Computed values

r²SCAN+D3(BJ) run on Hf2Pt3Al (space group R-3m) finished: volume per atom = 16.6 Å³/atom
non-SCC DFTB (tight binding) run on SiO2 (space group No. 14), under biaxial strain of -0.75% in the (100) plane finished: E_strain = -0.041 meV atom⁻¹, mean biaxial stress (tension positive) = -0.170 GPa
DFT (PBEsol) run on Sr3PbO4 (space group Pm-3m) (remark: without LO-TO splitting) finished: highest Γ-point phonon frequency = 276 cm-1
HSE06 hybrid DFT run on Ni3FeCo4 (space group No. 229) finished: volume per atom = 11.6 Å³/atom
r²SCAN+D4 run on spinel In2ZnO4 (space group No. 227) finished: highest zone-center phonon frequency of the computed cell = 602.7 cm-1
r²SCAN+D3(BJ)-ATM run on SrTaO3 (space group P4/mbm) finished: volume per atom = 13.0 Å³/atom
HSE06 hybrid DFT run on LiPt2B (space group No. 164) finished: lowest Γ-point phonon frequency excluding acoustic modes (imaginary reported as negative) = 83.51 cm-1
r2SCAN meta-GGA run on ordered Mg0.5Hg0.5Te (space group No. 122) finished: average electron effective mass = 0.12 m_0
HSE06+D3(BJ) run on ZrGeS3Se (space group No. 36) finished: average electron effective mass = 0.56 m_0
PET-OMat-S (machine-learned potential) run on Ni2ZrSc (space group No. 65) finished: volume per atom = 16.2 Å³/atom
HSE06 hybrid DFT run on Zn2Cu2Ca (space group No. 139) finished: mean density of states in a window of roughly ±0.2 eV centred on EF = 0.325 states/eV per atom
HISS run on SrSiAs2 (space group No. 122) finished: harmonic average of the effective mass of holes over crystal directions = 0.301 m_0, shear modulus (VRH average) = 18.87 GPa, Young's modulus E in the Hill approximation = 50.55 GPa, second-order elastic constant C11 = 129.2 GPa, second-order elastic constant C12 = 46.54 GPa, second-order elastic constant C13 = 34.33 GPa